{"formula": "TlBiO3", "sg": "R-3", "xc": "r2SCAN", "fraction of thallium s states at the valence band edge [%]": 39}
{"formula": "CsTl2ScCl6", "sg": "F-43m, no. 216", "xc": "r²SCAN+rVV10", "fraction of thallium s states at the valence band edge [%]": 42}
{"formula": "TlCl", "sg": "Cmcm", "xc": "r²SCAN+rVV10", "fraction of thallium s states at the valence band edge [%]": 37}
{"formula": "TlMgCl3", "sg": "Pm-3m", "xc": "r²SCAN+rVV10", "fraction of thallium s states at the valence band edge [%]": 11}
{"formula": "TlSiBO4", "sg": "R-3", "xc": "PBE", "fraction of thallium s states at the valence band edge [%]": 13}
{"formula": "TlCl2", "sg": "I41/a, no. 88", "xc": "r²SCAN+rVV10", "fraction of thallium s states at the valence band edge [%]": 35}
{"formula": "KNa2TlBr4", "sg": "R-3m, no. 166", "xc": "r²SCAN+rVV10", "fraction of thallium s states at the valence band edge [%]": 25}
{"formula": "TlBaSe2", "sg": "I-42m, no. 121", "xc": "r²SCAN+rVV10", "fraction of thallium s states at the valence band edge [%]": 18}